Computed values

Compound; System; Method; Remark; Result
interstitially incorporated Ta in amorphous W₃₆Si₁₄N₅₀; relaxed from the largest voids, mean over sites; PBEsol on r2SCAN geometries; "not checked against measurements; a learned potential made the glass; the glass settled further at some sites"; E_sol (ref. bulk Ta) -1.61 eV
amorphous Si₃N₄ at surface coverages of 4.3 nm⁻² for NH₂ and 4.3 nm⁻² for NH; band of the antisymmetric N-H stretch of weakly hydrogen-bonded NH2 bonded to Si (one mode per cell) at the reacting site after the step N-H* + HfCl4 → N-HfCl3* + HCl, 1.2 nm² cell; r2SCAN+rVV10; "not checked against measurements; one small patch, and a learned potential made the glass; the product may have lower forms"; IIR per cell (E ⊥ surface) 0.0 km/mol
CH₂(ads) on Ru(0001) at a preadsorbed DMBD coverage of 1.3 nm⁻²; 1.59 nm² cell, dmbd: 2,3-dimethylbutadiene; rev-vdW-DF2; -; "net Bader charge of the adsorbate -0.48 e; work function shift upon adsorption -0.05 eV; wavenumber of the stiffest harmonic adsorbate mode 2945 1/cm"
gaseous PHMe2; name: dimethylphosphine; G0W0@ωB97X-D3(BJ)//ωB97X-D3(BJ); not checked against measurements; "electron binding energy of occupied level 7, numbered downward from the highest with degenerate levels taken together 22.6 eV; electron binding energy of occupied level 8, numbered downward from the highest with degenerate levels taken together 23.8 eV"
amorphous In-Ga-Zn oxide (In:Ga:Zn = 3:1:1); "Ga atom (bonded to 5 O; 3.77 Å from the defect) at an O vacancy with one H 2.8 Å away (charge -1; as H on metal; the missing O was bonded to 3 In; the metals nearest to the vacant site are In at 1.6 Å, In at 1.8 Å, In at 2.3 Å, In at 3.2 Å and Ga at 3.6 Å)"; r2SCAN meta-GGA; "not checked against measurements; a learned potential made the glass; it may ionize in a larger cell; metals trap two of the electrons, and in HSE06 such forms are almost never as stable as charge +1; without the cell's charged background, about 0.2 eV higher per unit of positive charge; with the core hole its sign may differ"; "Ga 1s BE shift (initial state only) vs. mean Ga BE of the defect-free film -0.05 eV; change in the atom's initial-state Ga 1s binding energy on introducing the defect -0.29 eV"
hydroxylated monoclinic HfO2(-111), with 2.3 terminal OH and 2.3 bridging OH per nm²; "surface Hf atom (bonded to 6 O, and to O of the adsorbate; 1.8 Å below the adsorbate-free surface's top heavy atom) beside intact adsorbed COS, coverage 0.76 per nm²"; r2SCAN on r2SCAN+rVV10 geometries; at best metastable, as a reacted form is lower; "Hf Bader charge (ground state) 2.65 e; QTAIM charge of Hf in the presence of the core hole, including the hole's charge 2.78 e"
amorphous In-Ga-Zn oxide (In:Ga:Zn = 1:4:1); "O atom (bonded to 1 In and 3 Ga; 2.41 Å from the defect) at interstitial H (charge -1; as H on metal; nearest metals Ga at 1.6 Å, Ga at 1.6 Å, Ga at 2.5 Å, Ga at 3.1 Å and Ga at 3.3 Å)"; r2SCAN meta-GGA; "not checked against measurements; a learned potential made the glass; usually not the lowest form at this charge; includes a lasting rearrangement of the glass; without the cell's charged background, about 0.2 eV higher per unit of positive charge; with the core hole its sign may differ"; "O 1s BE shift (initial state only) vs. mean O BE of the defect-free film 0.48 eV; change in the atom's initial-state O 1s binding energy on introducing the defect -0.08 eV"
Cl_S-doped wurtzite CdS (P63mc, 2.78% of S sites, 5.5×10²⁰ cm⁻³); periodic array of neutral dopants, at the undoped r2SCAN+rVV10 lattice, site symmetry 3m; r2SCAN meta-GGA; not checked against measurements; "average Cl nearest-neighbor distance 2.746 Å; shortest nearest-neighbour bond length at the chlorine atom 2.740 Å; largest first-shell Cl–neighbor separation 2.763 Å; displacement of the Cl atom from its ideal lattice site 0.00 Å; average first-nearest-neighbor (1NN) distance at the host site prior to substitution 2.534 Å"